wurtzite-structure AlN containing 12.5 at.% magnesium and 12.5 at.% hafnium relative to total cations, single-domain, fully relaxed Al36Mg6Hf6N48 supercell, one special quasi-random structure | r2SCAN (remark: not checked against measurements) | elastic stiffness constant C11 334 GPa | elastic stiffness constant C12 140 GPa | elastic stiffness constant C13 119 GPa | elastic stiffness constant C33 248 GPa | elastic stiffness constant C44 107 GPa
one Sc atom on free-standing pristine monolayer 1T-PtSe2 | RPBE on r2SCAN+rVV10 geometries (remark: the same calculation in r2SCAN+rVV10 missed its lab check) | binding energy at the global-minimum site with respect to the free atom, positive if bound 5.10 eV
amorphous In-Ga-O with In:Ga = 3:1, In atom (neighbours O at 2.11, 2.13, 2.14, 2.18, 2.22 and 2.28 Å; nearest metal In at 3.16 Å; 2.71 Å from the defect) at interstitial H (charge +1; as a hydroxyl; nearest metals In at 2.4 Å, Ga at 2.7 Å, In at 2.7 Å, In at 2.8 Å and In at 2.9 Å) | LAK ΔSCF on r2SCAN geometries (remark: not checked against measurements; a learned potential made the glass; without the cell's charged background, about 0.2 eV higher per unit of positive charge) | In 3d binding energy relative to the average for indium in the defect-free film -0.09 eV
HfCl4/wurtzite ZnO(10-10) adsorption system, fluorinated surface with 11.9 fluorine atoms/nm², non-dissociative adsorption, θ = 0.75 nm⁻² | ωB97M-V//r2SCAN+rVV10 (remark: not checked against measurements; the surface is metastable, as it has a lower form; at best metastable, as a reacted form is lower in r2SCAN+rVV10; a bond of the surface opens) | E_slab+ads − E_slab − E_ads,free -2.48 eV
clean Pt(111) slab, etch step Cl2(g) → Cl (on 1 Pt) + Cl (on 3 Pt) (Cl2 breaking its Cl-Cl bond), 1.07 nm² supercell | r2SCAN+rVV10 (remark: not checked against measurements; its electronic state is in doubt) | energy change from the separated reactants to the product -3.09 eV
the reaction SiFCH3* → CH3* + SiF* on Ni/Si-terminated NiSi(111) | harmonic transition-state theory on RPBE//rev-vdW-DF2 | log10(kf/s⁻¹) at 200 °C 0.0 | log10(kf/s⁻¹) at 300 °C 2.1 | log10(kf/s⁻¹) at 400 °C 3.6 | log₁₀(k_−1/s⁻¹), reverse step, per site with θ = 1 for each reacting adsorbate, T = 300 °C -3.2
gas-phase dissociative ionization e⁻ + Se(NMe2)(OH) → Se(OH)⁺ + NMe2 + 2 e⁻ | r2SCAN-D4//ωB97X-D3(BJ) (remark: not checked against measurements) | thermodynamic threshold energy at 0 K 11.15 eV
the a fault with a vector of about [0.44 -0.38 0.5], which began as the Al-rich antiphase boundary on (2 1 0) with displacement vector 1/2[1 -1 1] in CsCl-type OsAl | LAK + Landauer transport (remark: the same calculation in r2SCAN missed its lab check on pure metals' clean boundaries; it slid to another displacement vector as it relaxed) | Sharvin-corrected specific resistance 2.19 fΩ m² | average electron reflection coefficient 74.4 % | ballistic Landauer conductance per unit area 0.3397 ×10¹⁵ S/m²
gas-phase dissociation ZrCl4(SMe2) → ZrCl3(SMe2) + Cl | B2GP-PLYP-D3(BJ)//ωB97X-D3(BJ) (remark: not checked against measurements) | dissociation energy at 0 K 4.80 eV
single Pb atom on freestanding graphene with a double vacancy | r2SCAN+rVV10 (remark: not checked against measurements; the highest hop lies on one face, not in the crossing; leaving the opening costs more) | penetration barrier through the sheet from the most stable site 1.33 eV
the reaction TiBr4* → TiBr3* + Br* on Si-terminated C54-TiSi2(111) precovered with 10.3 Cl per nm², 1.36 nm² cell | optB88-vdW//rev-vdW-DF2 (remark: the same calculation in rev-vdW-DF2 missed its lab check on clean surfaces' barriers; the surface itself rearranges; the layer rearranges into a lower form than its reference; it may split as it lands; the layer has a lower arrangement that the search missed; the saddle has no imaginary mode on a rigid slab; counts from the reactant's rearranged layer; the top may be too high, as its layer is in a higher form than the reactant's; may include a further rebuilding of the surface) | Ea from the adsorbed reactant 0.97 eV
the aqueous reaction CH3C(O)OOH + Si(OH)3(CH2SiH3) → CH3COOH + Si(OH)3(OCH2SiH3), undissociated molecules at 1 mol/L in pure water, no explicit solvent | DLPNO-CCSD(T)/CBS//B3LYP-D4 plus ωB97M-V/SMD solvation (remark: checked against only a few measurements) | Gibbs free energy of reaction at 25 °C -315.7 kJ/mol
fourth transition state in the aqueous cleavage of the Si-N bond of Si(OSiH3)(NH2)2-NHSiH3 (a cluster model of silicon oxynitride) by HF2⁻, 3 further explicit waters, etchant at 1 mol/L, associative path; at this point: Si-N breaks | ωB97M-V/SMD//B3LYP-D4 | Wiberg index of the scissile Si–N bond to the leaving group 0.19 | net atomic charge of the silicon centre from intrinsic atomic orbitals 1.84 e | IAO atomic charge on the departing N atom -0.99 e
H loss from Ta(NH)Cl3* to give TaNCl3* and H* on the N-terminated (10-11) facet of epsilon-TaN | RPBE//rev-vdW-DF2 | Ea from the adsorbed reactant 1.12 eV
Langmuir–Hinshelwood step IrCl3* + AlH2* → AlH2Cl* + IrCl2* on Ir(111) | RPBE//rev-vdW-DF2 (remark: a bond is so stretched that an adsorbate may be little more than its pieces; no saddle, as the path falls straight to the products) | ΔE_max of the proposed path vs. separately adsorbed reactants 0.42 eV
pristine (0001) facet of α-phase Al2O3, surface O atom (bonded to 2 Al, and to C of the adsorbate; 0.5 Å above the adsorbate-free surface's top heavy atom) beside reacted CF2 (split into CF (on Al and O) and F (on Al)), surface coverage 0.73 nm⁻² | HSE06 ΔSCF on r2SCAN+rVV10 geometries (remark: its lab check passed, but had no case like this; other products may be lower) | O 1s BE (vs. E_vac of the adsorbate-free surface, one-point calibration to experiment) 538.54 eV | ΔEB(O 1s) relative to the substrate line 3.30 eV
Mo(110) (clean surface), reaction Mo(NtBu)2(NMe2)2 → Mo(NtBu)(NMe2)2* + NtBu* (Mo(NtBu)2(NMe2)2 = bis(tert-butylimido)bis(dimethylamido)molybdenum) at a full inhibitor layer of acetylacetone (enol) (bound by Hacac → C5H7O2* + ½ H2; 3.3 per nm²), surface cell area 1.54 nm² | optB88-vdW//r2SCAN+rVV10 (remark: not checked against measurements; from a constrained structure, not a true saddle; its electronic state is in doubt; the inhibitors move aside, over an unknown barrier) | transition-state level, with the zero of energy at the separated reactants 5.61 eV | Ea from the adsorbed state 6.60 eV | change in transition-state energy due to the inhibitor (inhibited − uninhibited, most favorable site on each) 9.83 eV
SiF4 on Co/Si-terminated CoSi2(110) | r2SCAN+rVV10//rev-vdW-DF2 (remark: the same calculation in rev-vdW-DF2 missed its lab check on binding energies) | Gibbs free energy change on adsorption (harmonic) at 200 °C and 10 Pa 0.77 eV | Gibbs free energy change on adsorption (harmonic) at 300 °C and 10 Pa 0.98 eV | Gibbs free energy change on adsorption (harmonic) at 400 °C and 10 Pa 1.18 eV
AlSb (F-43m), P incorporated on the Al sublattice, uncharged | PBEsol (remark: its small supercell probably lowers the symmetry; from a small supercell, whose images affect the defect strongly) | on-site force constant of P along the softest direction 6.3 eV/Å² | P self-force constant in the principal direction of intermediate stiffness 6.6 eV/Å² | on-site spring constant k_max of phosphorus in the direction of greatest stiffness 6.6 eV/Å²
[Sb(C2H4NO2)(OH)3]− in water, seesaw, singlet, ligand bound by 1 amine N; ligand, in any protonation state: glycinate | B3LYP-D4/C-PCM with no outer waters | d(Sb–N_amine) 2.541 angstrom | shortest bond distance r(Sb–OH) 2.011 angstrom | max. antimony–hydroxide bond length r(Sb–OH) 2.094 angstrom
bare Cu(111) slab, Zr atom (bonded to 4 Br, and to 3 Cu of the surface) of intact adsorbed ZrBr4, surface coverage 1.14 nm⁻² | r2SCAN+rVV10 | shortest Zr–Br bond length 2.63 angstrom | d_max(Zr–Br) 2.67 angstrom | shortest Zr(adsorbate)–Cu(surface) bond length 2.42 angstrom | longest Zr–Cu bond length to the surface 3.23 angstrom | vertical position with respect to the top non-H surface atom prior to adsorption 2.2 angstrom
gas-phase protolytic ligand exchange between Al(CH3)3 and CH3CH(CH3)OH forming Al(CH3CH(CH3)O)(CH3)2 and CH4 | PBE0-D3(BJ)//ωB97X-D3(BJ) | enthalpy of reaction at 298 K -140.9 kJ/mol
one Rh atom on a free-standing 1H-MoTe2 monolayer with a top-bottom Te vacancy pair at the closest possible separation | rev-vdW-DF2 on r2SCAN+rVV10 geometries (remark: not checked against measurements; a trap on the path costs more to leave; leaving the opening costs more) | cross-layer diffusion barrier starting at the landing site 0.19 eV
alpha-SrSi2, DFT-r2SCAN optimised crystal structure | r2SCAN (remark: its Fermi surface is small, so slight doping could change this greatly; it has a gap, or nearly one, in some functional, so may be no metal) | specific Sharvin conductance, (001) plane 0.0263 ×10¹⁵ S/m² | specific Sharvin conductance, (110) plane 0.0273 ×10¹⁵ S/m² | specific Sharvin conductance, (111) plane 0.0277 ×10¹⁵ S/m²
4H-SiC, complex of B incorporated on the C sublattice and B incorporated on the Si sublattice, 4H polytype, charge -1, spin 1/2, on the hexagonal site of Si and the quasi-cubic site of C, about Cs symmetry, nucleus: Si with 4 C at 1.88 to 1.90 Å, 4.65 Å from the atom with the most spin, mean of 2 alike | PBEsol on HSE06 geometries | local spin population from Voronoi analysis 0.021 electrons
a-SiO2 (4.1 OH/nm²), RuO4 adsorbed on a full inhibitor layer of HCOOH (bound by HCOOH + OH* → CHO2* + H2O; 4.1 per nm²), surface cell area 1.45 nm² | ωB97M-V//r2SCAN+rVV10 (remark: not checked against measurements; one patch of a glass that a learned potential made; the slab has a lower form) | molecular ΔE_ads (negative for binding) -0.68 eV
a free-standing (001) film of 6 cation layers cut from polar orthorhombic (Pca21) HfO2, polar axis c, with 1 × (F⁻ added on the positive face and O replaced by F on the negative face) per 26 Å² cell | r2SCAN+rVV10 (remark: not checked against measurements; rough, as the bare film leaves this phase) | reaction energy per pair of surface charges added to the bare film, consuming HF and releasing H2O (negative = favorable) -1.688 eV
gaseous AsH(OMe), name: hydrido(methoxo)arsenic | binary-encounter-Bethe (BEB) theory on Hartree-Fock orbitals with an ωB97M-V threshold (remark: not checked against measurements) | total electron-impact ionization cross section Q_ion(10 eV) 0.259 Å² | total electron-impact ionization cross section Q_ion(12 eV) 0.612 Å² | total electron-impact ionization cross section Q_ion(15 eV) 1.57 Å² | total electron-impact ionization cross section Q_ion(20 eV) 3.29 Å² | total electron-impact ionization cross section Q_ion(30 eV) 5.90 Å² | total electron-impact ionization cross section Q_ion(50 eV) 7.97 Å²
Al substituting for Co at the coincidence interface of Si-terminated CoSi2(111) with β-Si3N4(0001), one solute per 0.49 nm² of interface, lattice-matched at 4:1 surface cells with a 0° twist, mismatch strain of -1.2% and -1.2% taken up by Si3N4 | PBEsol (remark: the same calculation in r2SCAN missed its lab check; an idealized interface, with no sites tried inside the Si3N4; the fracture surfaces are metastable) | Rice-Wang strengthening energy per solute atom (positive = strengthening, negative = embrittling), solute remaining on the CoSi2 surface -0.42 eV
gaseous MoCpMe, name: (cyclopentadienyl)(methyl)molybdenum | ωB97M-V//ωB97X-D3(BJ) | molybdenum 4d content of the orbital vacated by vertical electron removal 82 % | carbon 2p content of the orbital vacated by vertical electron removal 16 % | rms radius of the orbital vacated by ionization without geometry relaxation 1.5 angstrom
an isolated pair of neutral Rh and Pd atoms, lowest electronic state found, head-on collision, by centre-of-mass energy | scalar-relativistic CCSD(T) (remark: not checked against measurements; less sure, as one determinant describes the pair poorly) | minimum internuclear distance at a collision energy of 1 eV 1.872 angstrom | minimum internuclear distance at a collision energy of 3 eV 1.783 angstrom | minimum internuclear distance at a collision energy of 10 eV 1.614 angstrom | minimum internuclear distance at a collision energy of 30 eV 1.404 angstrom | minimum internuclear distance at a collision energy of 3000 eV 0.4981 angstrom
single gas-phase pair of neutral Al and Nb atoms, lowest state identified, negative values mean the niobium end is negative | scalar-relativistic r2SCAN | dipole moment function μ(R) at R = 0.5 Å 3.05 D | dipole moment function μ(R) at R = 0.6 Å 4.80 D | dipole moment function μ(R) at R = 0.7 Å 5.10 D | dipole moment function μ(R) at R = 0.8 Å 3.99 D | dipole moment function μ(R) at R = 0.9 Å 2.57 D | dipole moment function μ(R) at R = 1 Å 2.13 D